Calculations on TaSiGe₂ in R3m with DFT-PBE yield a volume of 23.4 Å³/atom.
Calculations on ScInSi₂O₇ in C2/c with MACE-MPA-0 (machine-learned potential) yield a volume of 12.2 Å³/atom.
Calculations on Bi₄PO₄I in C2/m with DFT-PBEsol yield a volume of 19.3 Å³/atom.
With MACE-MPA-0 (machine-learned potential), we obtain for WMoIrPt in Pmm2 a volume of 15.1 Å³/atom.
With DFT-PBE, we obtain for Li₂PbSrH₆ in P4/mmm a volume of 11.0 Å³/atom.
With LAK, we obtain for Pb₂NI in R-3m a volume of 27.6 Å³/atom.
With PET-OMat-S (machine-learned potential), we obtain for TaW₂N₃ in R32 a volume of 10.6 Å³/atom.
With MACE-MPA-0 (machine-learned potential), we obtain for Ta₂VN₃ in P-62m a volume of 10.7 Å³/atom.